Simulation summary

hexagonal La2Ni7Al12 [P-6, no. 174] | DFT (r2SCAN) | density of electronic states at ε_F: 0.31 per eV per atom
tetragonal Mg14ZnVO16 [P4/mmm, no. 123] | r2SCAN+U | volume: 9 A^3/atom
tetragonal HfCuBi [I4/mmm, no. 139] | r2SCAN+rVV10 | Bi 6p orbital occupancy per atom: 3.2 | occupied Bi 6p band center relative to the Fermi level: -3.19 eV
tetragonal Ca2LaMg [P4mm, no. 99] | DFT (r2SCAN) | La local moment: 0.38 μB
monoclinic K3PuSb2Se6 [C2/m, no. 12] | hybrid DFT (HSE06) | calculated minimum direct band gap: 2.04 eV
orthorhombic V12Al3Sn [Pmmm, no. 47] | DFT (r2SCAN) | 3d-projected local density of states at the Fermi level per eV per vanadium atom: 1.18 | 3p-projected local density of states at the Fermi level per eV per aluminum atom: 0.30 | 5s-projected local density of states at the Fermi level per eV per tin atom: 0.021 | 5p-projected local density of states at the Fermi level per eV per tin atom: 0.20
monoclinic Tl3Ce2BiSe6 [C2/m, no. 12] | r2SCAN+rVV10 | energy above the convex hull: 3 meV per atom | cohesion energy: 4.09 eV atom⁻¹ | ρ: 7.15 g cm⁻³ | ΔH_f (incl. SOC): -1.154 eV atom⁻¹
orthorhombic LaMg2TaN4 [Pmn2_1, no. 31] | DFT (r2SCAN) | bandgap pressure coefficient α_P: 13.0 meV/GPa | calculated dE_g/d ln V: -1.43 eV | bulk modulus: 110 GPa